Crystal & Symmetry & Functional & Result \\
\hline
Ac2 Cl2 Si1 & P$\bar{3}$m1, No. 164 & r2SCAN+rVV10 & EFG tensor eigenvalue V$_{zz}$ for Ac 8.06 ×10²¹ V/m²; (V$_{xx}$ − V$_{yy}$)/V$_{zz}$ at the Ac site 0.00; EFG tensor eigenvalue V$_{zz}$ for Si -0.25 ×10²¹ V/m²; (V$_{xx}$ − V$_{yy}$)/V$_{zz}$ at the Si site 0.00; EFG tensor eigenvalue V$_{zz}$ for Cl 0.071 ×10²¹ V/m²; (V$_{xx}$ − V$_{yy}$)/V$_{zz}$ at the Cl site 0.00 \\
Fe1 Ni1 Rh2 & P4/mmm, No. 123 & DFT-r2SCAN & EFG tensor eigenvalue V$_{zz}$ for Rh -0.40 ×10²¹ V/m²; (V$_{xx}$ − V$_{yy}$)/V$_{zz}$ at the Rh site 0.73 \\
Mg1 O3 Se1 & Pnma, No. 62 & DFT-r2SCAN & EFG tensor eigenvalue V$_{zz}$ for Mg -0.62 ×10²¹ V/m²; (V$_{xx}$ − V$_{yy}$)/V$_{zz}$ at the Mg site 0.83; absolute value of eQV_zz/h at the magnesium nucleus 2.98 MHz; highest NQR transition frequency for Mg 0.809 MHz; EFG tensor eigenvalue V$_{zz}$ for Se -36.8 ×10²¹ V/m²; (V$_{xx}$ − V$_{yy}$)/V$_{zz}$ at the Se site 0.02 \\
Zr3Ti2Al3 & P63/mcm & DFT-r2SCAN & EFG tensor eigenvalue V$_{zz}$ for Zr -4.95 ×10²¹ V/m²; (V$_{xx}$ − V$_{yy}$)/V$_{zz}$ at the Zr site 0.29; absolute value of eQV_zz/h at the zirconium nucleus 21.1 MHz; highest NQR transition frequency for Zr 6.22 MHz; EFG tensor eigenvalue V$_{zz}$ for Ti -1.47 ×10²¹ V/m²; (V$_{xx}$ − V$_{yy}$)/V$_{zz}$ at the Ti site 0.04 \\
Ga1 Mn1 Zn1 & Cmcm, No. 63 & DFT-r2SCAN & EFG tensor eigenvalue V$_{zz}$ for Mn 4.32 ×10²¹ V/m²; (V$_{xx}$ − V$_{yy}$)/V$_{zz}$ at the Mn site 0.11; absolute value of eQV_zz/h at the manganese nucleus 34.5 MHz; highest NQR transition frequency for Mn 10.3 MHz; EFG tensor eigenvalue V$_{zz}$ for Zn -0.96 ×10²¹ V/m²; (V$_{xx}$ − V$_{yy}$)/V$_{zz}$ at the Zn site 0.23 \\
beta-BaCu$_{2}$S$_{2}$ & - & DFT-r2SCAN & EFG tensor eigenvalue V$_{zz}$ for Ba -3.64 ×10²¹ V/m²; (V$_{xx}$ − V$_{yy}$)/V$_{zz}$ at the Ba site 0.00; absolute value of eQV_zz/h at the barium nucleus 20.8 MHz; highest NQR transition frequency for Ba 10.4 MHz; EFG tensor eigenvalue V$_{zz}$ for Cu 0.48 ×10²¹ V/m²; (V$_{xx}$ − V$_{yy}$)/V$_{zz}$ at the Cu site 0.00 \\
Ba5 In3 Sr1 & P6$_{3}$/mcm, No. 193 & DFT-r2SCAN & EFG tensor eigenvalue V$_{zz}$ for Sr -2.02 ×10²¹ V/m²; (V$_{xx}$ − V$_{yy}$)/V$_{zz}$ at the Sr site 0.00; absolute value of eQV_zz/h at the strontium nucleus 14.9 MHz; highest NQR transition frequency for Sr 2.48 MHz; EFG tensor eigenvalue V$_{zz}$ for In -2.74 ×10²¹ V/m²; (V$_{xx}$ − V$_{yy}$)/V$_{zz}$ at the In site 0.78 \\
Ba2SrZn9 & R-3m & DFT-r2SCAN & EFG tensor eigenvalue V$_{zz}$ for Ba -2.41 ×10²¹ V/m²; (V$_{xx}$ − V$_{yy}$)/V$_{zz}$ at the Ba site 0.00; absolute value of eQV_zz/h at the barium nucleus 13.7 MHz; highest NQR transition frequency for Ba 6.87 MHz; EFG tensor eigenvalue V$_{zz}$ for Sr 8.61 ×10²¹ V/m²; (V$_{xx}$ − V$_{yy}$)/V$_{zz}$ at the Sr site 0.00 \\